Computed values

With r2SCAN, we obtain for the lutetium gallium nitride LuGa2N3 in Imm2 an atomic volume of 13 Å^3/atom.
Calculations on Ag4TeS7 in P1 ((001) in-plane biaxial strain of +3.6%) with r2SCAN yield an atomic volume of 24 Å^3/atom.
With r2SCAN+rVV10, we obtain for the Sr-Zn-Au compound Sr4ZnAu in P4/mmm an atomic volume of 37 Å^3/atom.
Calculations on Al8P4As3Sb in P3m1 with r2SCAN+SOC yield an atomic volume of 22 Å^3/atom.
Calculations on the Sn-Cu compound Sn2Cu in C2/c with PET-OMAD-S (machine-learned potential) (remark: doubtful) yield an atomic volume of 22 Å^3/atom.
With PET-MAD-S 1.6 (machine-learned potential), we obtain for Sc3AsS2 in C2/m an atomic volume of 19 Å^3/atom.
Calculations on the silver indium aluminum oxide Ag2InAlO4 in P-3m1 with r2SCAN yield an atomic volume of 13 Å^3/atom.
With N12, we obtain for the Mg-Zn-Al compound Mg2Zn3Al in R-3m ((0001) in-plane biaxial strain of +0.8%) an atomic volume of 17 Å^3/atom.
Calculations on CsKRb2Li4Te4 in I4mm with MACE-MPA-0 (machine-learned potential) yield an atomic volume of 33 Å^3/atom.
Calculations on the Ir-Rh-Pt compound IrRh2Pt in I-4m2 with r2SCAN yield an atomic volume of 14 Å^3/atom.
With r2SCAN, we obtain for the Pt-Ni-Cu compound Pt3Ni2Cu in P4/mmm (remark: doubtful) an atomic volume of 13 Å^3/atom.
With PET-OMat-S (machine-learned potential), we obtain for Cd4HgSSe4 in R3m an atomic volume of 29 Å^3/atom.